Simulation summary

According to DFT-r2SCAN, Ag2CdSiTe4 (space group I-4) has a B0 of 44 GPa.
According to r2SCAN+rVV10, Cu2MgSnTe4 (space group I-42m) has a B0 of 50 GPa.
According to DFT-r2SCAN, Re2AlSi3 (space group P4mm) has a B0 of 234 GPa.
According to DFT-r2SCAN, Ta5Al3C (space group P6_3/mcm) has a B0 of 198 GPa.